Calculated properties

Task: estimate the PBEsol result for the Au-Zn-Cu compound Au6ZnCu (No. 123).
Answer: density of states within about 0.4 eV of the Fermi energy 0.317 states/eV per atom and energy of mixing ΔE_mix (reference states: Au3Cu and Au3Zn, both in space group Pm-3m) -2.009 meV per atom

Q: What does PBEsol give for the Ti-Rh-Pt-Au compound TiRhPtAu (No. 119)?
A: The density of states within about 0.4 eV of the Fermi energy is 0.633 states/eV per atom.

Q: What does HISS give for La2HfZrPt2 (Ibam)?
A: The density of states within about 0.4 eV of the Fermi energy is 0.701 states/eV per atom.

Task: estimate the optB88-vdW result for the Ru-Bi compound RuBi2 (No. 58).
Answer: density of states within about 0.4 eV of the Fermi energy 0.476 states/eV per atom

Task: estimate the optPBE-vdW result for a neutral missing Au atom (v_{Au}) (4-fold site) in Y-Pd-Au-Ga compound Y2PdAu3Ga4 (No. 115) (calculated in a cell of 30 atoms).
Answer: density of states within about 0.4 eV of the Fermi energy 0.472 states/eV per atom

Task: estimate the MS-PBEl result for neutral antisite Pd on the Mg sublattice (Pd_{Mg}) (site 4 of 4) in Mg-Pd compound Mg3Pd (No. 185) (calculated in a cell of 24 atoms).
Answer: density of states within about 0.4 eV of the Fermi energy 0.419 states/eV per atom

Task: estimate the vdW-DF2 result for platinum zinc antimonide (Pt6ZnSb) (No. 123).
Answer: density of states within about 0.4 eV of the Fermi energy 0.641 states/eV per atom

Q: What does HSEsol give for Ga substituting for Zn (next to 8 Y and 6 Zn) in Y6RhZn5 (C2/m) (1 in 15)?
A: The density of states within about 0.4 eV of the Fermi energy is 0.513 states/eV per atom.

Task: estimate the LDA result for Mo substituting for Nb in HfNb2C3 (P-3m1) (1 in 8).
Answer: density of states within about 0.4 eV of the Fermi energy 0.309 states/eV per atom

Task: estimate the r²SCAN+rVV10 result for Au replacing Pt (Au_{Pt}) in delafossite CoO2Pt (1 out of 7) (remark: doubtful: the average over energy may be far from the value at the Fermi level itself, and can even change the other way).
Answer: density of states within about 0.4 eV of the Fermi energy 0.194 states/eV per atom

Q: What does r²SCAN+SOC give for Hg replacing Ga (Hg_{Ga}) (8-fold site) in Zr-Ga compound Zr5Ga4 (No. 193) (1 out of 16)?
A: The density of states within about 0.4 eV of the Fermi energy is 0.840 states/eV per atom.

Task: estimate the MS-B86bl result for Ag replacing Ir (Ag_{Ir}) in Mg-Ir-Al compound Mg2IrAl3 (No. 166) (1 out of 8).
Answer: density of states within about 0.4 eV of the Fermi energy 0.360 states/eV per atom

Q: What does rVV10 give for As replacing S (As_{S}) (site 7 of 7) in S7SeTa2W2 (No. 8) (1 out of 21)?
A: The density of states within about 0.4 eV of the Fermi energy is 0.384 states/eV per atom.

Q: What does rev-vdW-DF2 give for tantalum selenide (Ta2Se) (No. 129)?
A: The density of states within about 0.4 eV of the Fermi energy is 0.599 states/eV per atom.

Q: What does PBEsol+SOC give for gadolinium manganese silicide (GdMnSi) (No. 129)?
A: The density of states within about 0.4 eV of the Fermi energy is 0.864 states/eV per atom, the max. atomic spin moment ms is 6.861 Bohr magnetons and the maximum absolute local orbital moment is 0.024 Bohr magnetons.

Q: What does MS-B86bl give for strontium calcium gold silicide (SrCaAuSi3) (No. 69)?
A: The density of states within about 0.4 eV of the Fermi energy is 0.199 states/eV per atom.

Task: estimate the PBEsol result for neutral antisite Nb on the W sublattice (Nb_{W}) in niobium tungsten carbide (Nb5WC3) (No. 156) (calculated in a cell of 36 atoms).
Answer: density of states within about 0.4 eV of the Fermi energy 0.460 states/eV per atom

Q: What does HSE06 give for Cu replacing Co (Cu_{Co}) (site 8 of 8) in Ir-Rh-Co compound Ir3Rh5Co8 (No. 156) (doped with 12.5% copper) (remark: doubtful: the cell isn't fully relaxed)?
A: The density of states within about 0.4 eV of the Fermi energy is 0.530 states/eV per atom, the spin polarisation in the vicinity of the Fermi level is -17.83 %, the total magnetization of the cell is 17.46 Bohr magnetons and the max. atomic spin moment ms is 2.366 Bohr magnetons.

Q: What does r²SCAN+SOC give for neutral antisite Pt on the Al sublattice (Pt_{Al}) (next to 4 Pt and 3 Ru) in Ru-Pt-Ni-Al compound Ru3Pt4NiAl4 (No. 8) (calculated in a cell of 36 atoms)?
A: The density of states within about 0.4 eV of the Fermi energy is 0.673 states/eV per atom.

Task: estimate the rMS-RPBEl result for a neutral missing Si atom (v_{Si}) in barium copper silicide (BaCuSi) (No. 129) (calculated in a cell of 24 atoms).
Answer: density of states within about 0.4 eV of the Fermi energy 0.540 states/eV per atom

Task: estimate the PBEsol result for Ge replacing Ga (Ge_{Ga}) in Sc-Ru-Ga compound ScRu2Ga2 (No. 127) (1 out of 12).
Answer: density of states within about 0.4 eV of the Fermi energy 0.434 states/eV per atom

Task: estimate the PBEsol result for Li replacing Cu (Li_{Cu}) in Gd-Ag-Cu compound GdAgCu4 (No. 216) (1 out of 16).
Answer: density of states within about 0.4 eV of the Fermi energy 0.492 states/eV per atom, spin polarisation in the vicinity of the Fermi level -11.80 %, total magnetization of the cell 28.75 Bohr magnetons and max. atomic spin moment ms 7.010 Bohr magnetons

Q: What does r²SCAN+rVV10 give for Hf3CoGe2 (Pnma)?
A: The density of states within about 0.4 eV of the Fermi energy is 0.572 states/eV per atom.

Q: What does r²SCAN+SOC give for a neutral N interstitial in SrAg3Al2 (Cmcm) (24-atom cell)?
A: The density of states within about 0.4 eV of the Fermi energy is 0.324 states/eV per atom.

Q: What does HSE06 give for Ta replacing Cu (Ta_{Cu}) (site 1 of 2) in famatinite (Cu3S4Sb) (1 out of 12)?
A: The density of states within about 0.4 eV of the Fermi energy is 0.114 states/eV per atom.

Q: What does PBEsol give for a neutral O interstitial in CaPtZnAl2 (I4mm) (25-atom cell)?
A: The density of states within about 0.4 eV of the Fermi energy is 0.432 states/eV per atom.

Q: What does HISS give for Ir replacing Mo (Ir_{Mo}) in molybdenum gallium carbide (Mo2Ga2C) (No. 194) (1 out of 16)?
A: The density of states within about 0.4 eV of the Fermi energy is 0.290 states/eV per atom.

Q: What does PBEsol give for a neutral missing O atom (v_{O}) (next to 4 Sc) in yttrium scandium oxide (YSc2O4) (No. 63) (calculated in a cell of 42 atoms)?
A: The density of states within about 0.4 eV of the Fermi energy is 0.233 states/eV per atom.

Q: What does HISS give for the Ti-Nb-Mo compound TiNb2Mo (No. 225)?
A: The density of states within about 0.4 eV of the Fermi energy is 1.173 states/eV per atom.

Q: What does r²SCAN+D3(BJ) give for Hf3Se9TeV2 (No. 156)?
A: The density of states within about 0.4 eV of the Fermi energy is 0.322 states/eV per atom, the spin polarisation in the vicinity of the Fermi level is 69.58 % and the max. atomic spin moment ms is 1.494 Bohr magnetons.

Task: estimate the r²SCAN+SOC result for neutral antisite Sb on the Al sublattice (Sb_{Al}) in AlBInSb3 (No. 44) (calculated in a cell of 30 atoms).
Answer: density of states within about 0.4 eV of the Fermi energy 0.226 states/eV per atom

Task: estimate the PBEsol result for Ge substituting for In in Ag3In (C2/m) (1 in 8).
Answer: density of states within about 0.4 eV of the Fermi energy 0.305 states/eV per atom